interstitial O in amorphous InGaZnO4 of low density (5.53 g/cm³) (at a site where it rests at charge 0 as a peroxide ion, with O bonded to Zn at 2.05 Å, Zn at 2.05 Å, Zn at 2.35 Å, and O bonded to Zn at 2.14 Å, In at 2.20 Å, In at 2.26 Å) was studied in HISS (remark: a learned potential made the glass; not checked against measurements, and a related check on crystals missed; one site in one model), where its (0/2-) level's depth below the conduction band minimum equals 1.36 eV and its (0/2-) level relative to the valence band maximum equals 2.08 eV.

Within RPBE ΔSCF on r²SCAN+rVV10 geometries, a surface Mo atom (bonded to H and 10 Mo, and to C and Al of the adsorbate; 0.2 Å above the adsorbate-free surface's top heavy atom) beside intact adsorbed AlMe2(OiPr) on Mo(110) (clean surface) (adsorbed at an areal density of 0.89/nm²) (remark: its lab check passed, but had no case like this; at best metastable, as a reacted form is lower) is found to have a Mo 3d5/2 core-level binding energy relative to EF (calibrated against one experimental peak) of 227.89 eV and a molybdenum 3d5/2 core-electron binding energy shift (ΔCEBE) from the same level in the substrate of 0.00 eV.

Within HSE06-D3(BJ)//r²SCAN+rVV10 with a CCSD(T) cluster correction, the etch step (*O)3Si(OH) + H2O(g) + NH3(g) → (*O)2Si(OH)2 + *OH + NH3(g) (H2O breaking the Si-O back bond, with NH3 as the proton's relay) on SiO2(101) surface in the α-cristobalite phase with a silanol number of 4.9 OH/nm² (single silanols) (periodic slab with a lateral area of 1.63 nm²) (remark: r2SCAN+rVV10 missed its lab check on barriers; a better way to the gas may need less) is found to have an effective barrier (largest energy rise from an earlier to a later state along the pathway, including desorption) of 1.48 eV.

GaMe3 adsorbed on β-Si3N4(0001) with 6.0 NH2 and 6.0 NH per nm² (adsorbed without dissociation, 0.67/nm²) was studied in rev-vdW-DF2//r²SCAN+rVV10 (remark: not checked against measurements), where its adsorbate binding energy Eb (more negative = stronger binding) equals -0.89 eV.

monoclinic HfO2 (-111), hydroxylated to 2.3 terminal and 2.3 bridging OH per nm², with 1.5 HCl adsorbed per nm² (lateral cell area of 1.31 nm²) was studied in r²SCAN+rVV10, where its broken backbonds per supercell equals 0.0.

one carbon atom introduced into the amorphous TaN structure (mean across supercells) was studied in r²SCAN on a learned potential's geometries (remark: a learned potential made the glass; too high, as those sites weren't relaxed in DFT), where its median energy of its other sites above the most stable equals 3.35 eV.

Within transition-state theory on HSE06-D3(BJ)//r²SCAN+rVV10, the etch step CCl4(g) → CCl (on 3 Si) + 3 Cl (each on 1 Si), with the surface's Si-Si parted (CCl4 breaking its C-Cl bond) on bare Si(100), with buckled dimers (p(2×2)) (1.18 nm² cell) (remark: not checked against measurements) is found to have a log10 of the rate of passing over the activation barrier in s⁻¹ per available site, gas reactant at 1 Torr, 600 °C of 3.8, a log10 of the barrier-crossing rate constant in s⁻¹ from the initial state, 25 °C of 11.3, a log10 of the barrier-crossing rate constant in s⁻¹ from the initial state, 250 °C of 11.8 and a log10 of the barrier-crossing rate constant in s⁻¹ from the initial state, 600 °C of 12.0.

CHCHCHCHCH_ad → CHCHCCHCH_ad + H_ad on TiSi2(021) (C49 phase, Si termination, axes b > c > a) was studied in harmonic transition-state theory on rev-vdW-DF2 (remark: this method missed its lab check on barriers; the barrier may be too low, as DFT didn't follow the whole path), where its log10(k1/s⁻¹), forward step, T = 200 °C equals 11.8, its log10(k1/s⁻¹), forward step, T = 300 °C equals 12.0, its log10(k1/s⁻¹), forward step, T = 400 °C equals 12.1 and its lg(k_rev/s⁻¹) at 300 °C, site-normalised, unit coverages equals 2.9.